Simulation summary

At the r²SCAN with a full core hole level, an O atom (neighbours In at 2.03 Å (which has 4 O), Zn at 2.07 Å (5 O), In at 2.08 Å (5 O); 2.81 Å from the defect) at an O vacancy (charge 0; the missing O was bonded to 4 In; nearest metals In at 2.0 Å, In at 2.1 Å, In at 2.5 Å, In at 2.7 Å and Ga at 3.4 Å) in amorphous multicomponent oxide with In, Ga and Zn cations in a mole ratio of 4:1:1 (remark: such values missed their lab check; a learned potential made the glass) shows an O K-edge absorption onset shift relative to the same atom without the defect of -0.52 eV and an O K-edge absorption centroid shift relative to the same atom without the defect of -0.05 eV.